* Zr3CN2 in P-3m1, (10-10) slab, 8.5 Å thick film: GGA-PBE (remark: doubtful: it includes the strain energy of another functional's geometry) surface energy γ 2.7 J/m²
* HfTiGe2Si2 in F222, (110) slab, 4.3 Å thick film: PET-OMat-S (machine-learned potential) surface energy γ 1.1 J/m²
* PtNiGe2 in Pmn21, (100) surface, 7.2 Å film: WC (remark: doubtful: it includes the strain energy of another functional's geometry) surface energy γ 1.6 J/m²
* B2 RuAl, (110) slab, 10.5 Å thick film: GGA-PBEsol surface energy γ 2.5 J/m²
* IrCoAl2 intermetallic in Fm-3m, (110) slab, 8.3 Å thick film: MACE-MPA-0 (machine-learned potential) surface energy γ 2.0 J/m²
* thortveitite-type In2Si2O7, (110) slab, 10.3 Å thick film: LDA surface energy γ 1.1 J/m²
* rammelsbergite (NiAs2), (001) slab, 8.8 Å thick film: GGA-PBE (remark: doubtful: it includes the strain energy of another functional's geometry) surface energy γ 1.0 J/m²
* orthorhombic PtSi in Pnma, (001) surface, 8.9 Å film: optB88-vdW (remark: doubtful: it includes the strain energy of another functional's geometry) surface energy γ 1.6 J/m²
* calcium manganese germanide (CaMn2Ge2) in I4/mmm, (100) slab, 5.9 Å thick film: LDA (remark: doubtful: it includes the strain energy of another functional's geometry) surface energy γ 1.7 J/m²
* Pb3C2Ge in P3m1, (11-20) slab, 4.0 Å thick film: vdW-DF (remark: doubtful: it includes the strain energy of another functional's geometry) surface energy γ 0.5 J/m²
* monoclinic HfO2 in P21/c, (010) slab, 10.3 Å thick film: GGA-PBE (remark: doubtful: it includes the strain energy of another functional's geometry) surface energy γ 2.6 J/m²
* B2 ZrRu in Pm-3m, (110) slab, 9.1 Å thick film: r²SCAN surface energy γ 2.3 J/m²
* Tl in P63/mmc, (0001) surface, 11.1 Å film: GGA-PBE surface energy γ 0.3 J/m² [observed: Tl (phase not stated): mean surface energy = 0.56 J/m² (553 K)]
* BaTeO3 in P21/m, (001) slab, 13.5 Å thick film: GGA-PBEsol surface energy γ 0.2 J/m²
* Ag in R-3m, (0001) slab, 14.2 Å thick film: SCC-DFTB (tight binding) surface energy γ 1.1 J/m² [observed: Ag (Fm-3m): mean surface energy = 1.14 J/m² (crystal-vapor)]
* Ge3C in P3m1, (11-20) slab, 5.5 Å thick film: GGA-PBE surface energy γ 0.3 J/m²
* CrMoCN in P3m1, (11-20) surface, 8.4 Å film: GGA-PBE (remark: doubtful) surface energy γ 2.3 J/m²
* CoAl intermetallic in R-3m, (10-10) slab, 6.3 Å thick film: SevenNet-0 (machine-learned potential) surface energy γ 1.7 J/m²
* PdNiZn2 intermetallic in Pmmm, (110) slab, 8.6 Å thick film: r²SCAN (remark: doubtful: it includes the strain energy of another functional's geometry) surface energy γ 1.5 J/m²
* TiCuAl2 intermetallic in Imm2, (100) slab, 4.1 Å thick film: EAM (force field) surface energy γ 1.4 J/m²
* Cu2Sb in P4/nmm, (100) surface, 5.9 Å film: PET-MAD-S 1.6 (machine-learned potential) surface energy γ 0.9 J/m²
* CoFe intermetallic in Cmmm, (010) slab, 8.1 Å thick film: EAM (force field) surface energy γ 1.8 J/m²
* Mo in Im-3m, (001) surface, 9.5 Å film: GGA-PBE surface energy γ 3.2 J/m² [observed: Mo (Im-3m): mean surface energy = 1.96 J/m² (solid-vapor, at the melting point)]
* In3AsSb2 in P3m1, (11-20) slab, 9.0 Å thick film: PET-MAD-S 1.6 (machine-learned potential) surface energy γ 0.5 J/m²
* silver copper oxide (AgCuO2) in C2/m, (010) slab, 8.5 Å thick film: LDA (remark: doubtful: it includes the strain energy of another functional's geometry) surface energy γ 1.5 J/m²
* ZrTaCN in R3m, (11-20) slab, 8.0 Å thick film: PET-OMat-S (machine-learned potential) surface energy γ 2.5 J/m²
* Al2CS in P3m1, (11-20) slab, 6.9 Å thick film: GGA-PBE surface energy γ 1.1 J/m²
* Hf2S3O in P21, (001) slab, 6.6 Å thick film: GGA-PBE surface energy γ 0.6 J/m²
* copper thallium selenide (Cu2TlSe2) in I4/mmm, (101) slab, 7.3 Å thick film: GGA-PBEsol surface energy γ 0.4 J/m²
* hcp Mg, (0001) slab, 12.8 Å thick film: PET-OMat-S (machine-learned potential) surface energy γ 0.5 J/m² [observed: Mg (P63/mmc): mean surface energy = 0.79 J/m²]
* WC-type NbN, (11-20) slab, 10.4 Å thick film: r²SCAN surface energy γ 3.2 J/m²
* PtCuAl4 intermetallic in I422, (100) slab, 12.3 Å thick film: MS2 (remark: doubtful: it includes the strain energy of another functional's geometry) surface energy γ 1.6 J/m²